DFT results

ordered Sr₀.₂₅Ca₀.₇₅Mg (#123) | hybrid DFT (HSE06) | density of electronic states g(E) within roughly 0.2 eV on either side of the Fermi level: 0.787 states/eV per atom | Poisson's ratio from the Hill-averaged bulk and shear moduli: 0.269 | polycrystalline longitudinal elastic wave velocity v_l: 4.606 km/s | transverse acoustic velocity v_T in polycrystalline form: 2.588 km/s | Debye temperature (elastic): 266.9 K